Within HSE06 on r2SCAN geometries, an O atom (bonded to 1 In, 1 Ga and 2 Zn at 1.87 to 2.16 Å) in amorphous phase of InGaZnO₄ (270 K/ps quench) (pristine, quenched model 1) (remark: such values missed their lab check; a learned potential made the glass; the sign means little, as η is near 1) is found to have a C_Q(¹⁷O) of 3.40 MHz.